First-principles data

Cd2Zn4SSe5 (Cm, monoclinic)
functional: DFT (PBEsol)
cell volume per atom: 23.6 Å³/atom

Te2O2SeS (Pm, monoclinic)
functional: rev-vdW-DF2
remark: doubtful: it relaxed to a cell whose proportions differ from the given one's by over 8%
cell volume per atom: 19.1 Å³/atom

GdMnRuSn2 (I-4m2)
functional: DFT (PBEsol)
mean density of states in a window of roughly ±0.2 eV centred on EF: 0.510 states/eV per atom
spin polarization ratio near the Fermi energy: -18.46 %
highest spin moment of any atom: 6.847 Bohr magnetons

Ce3Co2Zn2 (C2/m), on the lattice of La3Co2Zn2
functional: DFT (PBEsol)
spin polarization ratio near the Fermi energy: 23.35 %
highest spin moment of any atom: 0.495 Bohr magnetons